First-principles data

With DFT (r2SCAN), we obtain for an O atom (bonded to 2 In, 1 Ga and 1 Zn; 3.86 Å from the defect) (the higher in coupling of 2 such) at interstitial H (charge +1; as a hydroxyl; nearest metals Ga at 2.3 Å, Ga at 2.4 Å, In at 2.6 Å, Ga at 3.0 Å and Ga at 3.0 Å) in melt-quenched amorphous InGaZnO4 (quench rate 3 K/ps) (remark: such values missed their lab check; a learned potential made the glass; the sign means little, as η is near 1) an oxygen-17 quadrupolar coupling C_Q of 2.47 MHz and an asymmetry parameter of the nuclear quadrupole interaction of 0.98.